TaNbCu3Al3 in P4mm; DFT-PBEsol; mean atomic volume: 14 Å³ per atom